Simulation summary

Calculations on Pt3 Si1 Y2 in P2<sub>1</sub>/m (pair: Pt Si) with PET-MAD, in a cluster expansion on structures that the potential relaxed and DFT didn't yield an ordering energy by a learned potential's cluster expansion of 58 meV per atom.